DFT results

## a-InGaZnO₄ (cooling rate 3 K/ps), O atom (bonded to 4 In at 2.11 to 2.20 Å), sample 4, generated by quenching, no defect introduced
LAK on r²SCAN geometries results
remark: such values missed their lab check; a learned potential made the glass
quadrupole coupling C_Q of ¹⁷O: -1.30 MHz